Computed values

At the DFT (r2SCAN) level, an In atom (bonded to 5 O and 1 H; to 6 O without the defect; 1.91 Å from the defect) at an O vacancy holding one H (charge +1; as H on metal; the missing O was bonded to 2 In and 1 Ga; nearest metals Ga at 1.6 Å, In at 2.2 Å, In at 2.6 Å, In at 3.2 Å and In at 3.6 Å) in non-crystalline In–Ga–Zn oxide with [In]:[Ga]:[Zn] = 3:1:1 (remark: such values missed their lab check, which had only other elements; a learned potential made the glass) shows a quadrupole coupling C_Q of ¹¹⁵In of -88 MHz and a field-gradient asymmetry η of 0.37. According to LAK on r²SCAN geometries, an In atom (bonded to 6 O; 3.40 Å from the defect) at an O vacancy holding one H (charge -1; as H on metal; the missing O was bonded to 1 In and 2 Ga; nearest metals Zn at 1.7 Å, In at 1.8 Å, In at 2.3 Å, In at 2.4 Å and Ga at 3.5 Å) in non-crystalline In–Ga–Zn oxide with [In]:[Ga]:[Zn] = 4:1:1 (remark: such values missed their lab check, which had only other elements; a learned potential made the glass; metals trap two of the electrons, and in HSE06 such forms are almost never as stable as charge +1; the sign means little, as η is near 1) has a quadrupole coupling C_Q of ¹¹⁵In of 114 MHz.